otherwise H-covered Si(001)-(2×1) with SB steps (rebonded), reaction SiH3CH3(g) → SiH2CH3* + H* (dissociative adsorption; SiH2CH3 goes to the Ge atom and H to the Si atom) at two neighbouring rebonded atoms at a step's foot (bare Si and bare Ge), lateral cell area of 4.73 nm² by transition-state theory on rev-vdW-DF2//r2SCAN+rVV10 (remark: r2SCAN+rVV10 missed its lab check on barriers) => log10 of the rate constant of crossing the barrier in s⁻¹ (from the adsorbed state, 1000 °C) 11.4